{"compound": "Fe6TlGe", "space_group": "P4/mmm", "method": "WC", "net spin moment [Bohr magnetons per atom]": 1.72}